| crystal | symmetry | method | result |
|---|---|---|---|
| orthorhombic Ru8Ir4AlTaTi2 | Fmm2, no. 42 | DFT-r2SCAN | density 13.71 g/cm³; mean distance to the nearest neighbour 2.669 Å; lattice constant a 7.687 Å; lattice constant b 7.707 Å; lattice constant c 15.38 Å; mean distance from the Ru site to its 12 nearest neighbours 2.720 Å |
| MgScRhPt | P-42m | DFT-r2SCAN | density 9.513 g/cm³; mean distance to the nearest neighbour 2.738 Å; lattice constant a 6.448 Å; lattice constant c 6.168 Å |